| Compound | Space group | Functional | Result |
|---|---|---|---|
| TiSn4O10 | P-1 | HSE | calculated least direct gap 3.70 eV; calculated band gap with spin-orbit coupling 3.71 eV; calculated least direct gap with spin-orbit coupling 3.71 eV |
| C18H8Ag3N3O3 | C2/c | HSE | calculated least direct gap 2.98 eV; calculated band gap with spin-orbit coupling 2.88 eV |